DFT results

Formula & Symmetry & Functional & Result \\
\hline
monoclinic K$_{2}$Cr$_{2}$TiS$_{6}$ & C2/m, #12 & DFT-r2SCAN & minimum Cr–S interatomic distance 2.42 Å; minimum Ti–S interatomic distance 2.44 Å; minimum K–S interatomic distance 3.13 Å \\
HfTi2Ni2Pd2As4 & Pm & DFT-r2SCAN & minimum Ni–As interatomic distance 2.31 Å; minimum Pd–As interatomic distance 2.43 Å; minimum Ti–As interatomic distance 2.49 Å; minimum Hf–As interatomic distance 2.68 Å \\
FrNp2F8 & C2/m & DFT-r2SCAN & minimum Np–F interatomic distance 2.33 Å; minimum Fr–F interatomic distance 3.05 Å \\
rhombohedral Cs$_{4}$NaNp$_{3}$Se$_{8}$ & R$\bar{3}$m, #166 & r2SCAN+rVV10 & minimum Np–Se interatomic distance 2.86 Å; minimum Na–Se interatomic distance 3.02 Å; minimum Cs–Se interatomic distance 3.51 Å \\